First-principles data

With r2SCAN+D3(BJ), we obtain for trigonal ordered Cd₀.₅Mg₀.₅S₀.₂₅Se₀.₇₅ (No. 156) a ΔE_f of -1.13 eV/atom.
Calculations on tetragonal LuZnGa₅ (No. 123) with r2SCAN+SOC yield a ΔE_f of -0.22 eV/atom.